Computed values

Ga₂Al₃P₂Sb₃ (R3m, #160), at 1.5 GPa | DD-RSH-CAM | calculated smallest direct gap: 0.962 eV
IrRh (P6̄m2, #187) | PBEsol | volume: 13.8 Å³ per atom